Computed values

Task: estimate the r²SCAN result for rhombohedral intermetallic AuAgNi2In (space group R3m, #160).
Answer: density 11.36 g cm⁻³, mean nearest-neighbour (NN) spacing 2.638 Å, lattice parameter a 2.916 Å, c lattice constant 31.99 Å and mean bond length between the Ni site and its 12 nearest neighbours 2.780 Å

Task: estimate the DFT-LDA result for tetragonal intermetallic V4GaPb (space group P4/mmm, #123).
Answer: formation energy from the elements 0.0 eV per atom

Task: estimate the SOGGA result for triclinic Pb2SnSi3C6 (space group P1, #1).
Answer: formation energy from the elements 0.8 eV per atom

Q: What does r²SCAN give for NiCu4Al2 (space group I4mm)?
A: The formation energy from the elements is -0.1 eV per atom.

Task: estimate the r²SCAN result for Na2Nb2SeS5 (space group Cm).
Answer: formation energy from the elements -1.1 eV per atom

Task: estimate the r²SCAN result for orthorhombic Ti2MoGe2Si4 (space group C222, #21).
Answer: lattice parameter a 4.757 Å, cell parameter along the b axis 8.272 Å, c lattice constant 6.548 Å, density 5.791 g cm⁻³, mean nearest-neighbour (NN) spacing 2.547 Å and smallest first-neighbour distance of germanium 2.585 Å

Q: What does r²SCAN give for tetragonal cobalt gold nitride (Co3AuN) (space group P-4m2, #115) (remark: not the ground state)?
A: The N(E) within ~0.4 eV of EF is 0.993 states/eV per atom and the maximum site-projected spin moment is 1.592 μ_B.

Q: What does PET-OMat-S (machine-learned potential) give for hexagonal intermetallic Re3Co (space group P63/mmc, #194)?
A: The formation energy from the elements is -0.1 eV per atom.